β-SiC, N–H complex (N_C–Hᵢ); HSE06 hybrid DFT; binding energy (positive if they attract) (N_C(+1) + H_i(+1) → N_C–H_i(+2)) -0.43 eV; binding energy (positive if they attract) (N_C(+1) + H_i(-1) → N_C–H_i(0)) 0.66 eV
m-HfO₂, Ba–N complex (BaHf–NO); r2SCAN meta-GGA (remark: Ba_Hf–N_O(+4) may not be converged; the host may rearrange around Ba_Hf–N_O(+4); the host may rearrange around Ba_Hf(0)); binding energy (positive if they attract) (Ba_Hf(0) + N_O(+4) → Ba_Hf–N_O(+4)) 2.35 eV
wurtzite AlN (P63mc), O on N's site next to interstitial H; r2SCAN meta-GGA; binding energy (positive if they attract) (O_N(+1) + H_i(+1) → O_N–H_i(+2)) -0.61 eV; binding energy (positive if they attract) (O_N(+1) + H_i(-1) → O_N–H_i(0)) 1.00 eV
c-In₂O₃, vacancy–vacancy complex (VIn–VO); HSE06 hybrid DFT; binding energy (positive if they attract) (Fermi level at the conduction band's bottom) 3.04 eV; binding energy (positive if they attract) (between neutral defects) 3.38 eV
CuAu-I ordered In₀.₅Ga₀.₅As, Si–Te complex (SiIn–TeAs), ordered alloy structure; r2SCAN meta-GGA; binding energy (positive if they attract) (Si_In(+1) + Te_As(+1) → Si_In–Te_As(+2)) -0.42 eV
monoclinic ordered Hf₀.₅Zr₀.₅O₂ (#7), vacancy–vacancy complex (VO–VZr), ordered alloy structure; HSE06 hybrid DFT (remark: v_O–v_Zr(-6) may not be converged; v_Zr can rearrange into a lower defect); binding energy (positive if they attract) (v_O(-2) + v_Zr(-4) → v_O–v_Zr(-6)) -0.49 eV
GaAs, B–Te complex (BGa–TeAs); r2SCAN meta-GGA; binding energy (positive if they attract) (B_Ga(0) + Te_As(+1) → B_Ga–Te_As(+1)) 0.02 eV
cubic CaF₂, La–vacancy complex (LaCa–VCa); HSE06 hybrid DFT (remark: the host may rearrange around La_Ca–v_Ca(+2); a lower state of La_Ca–v_Ca(+2) may be missing; the host may rearrange around v_Ca(+1); a lower state of v_Ca(+1) may be missing); binding energy (positive if they attract) (Fermi level at the host's own trapped hole's level) -0.09 eV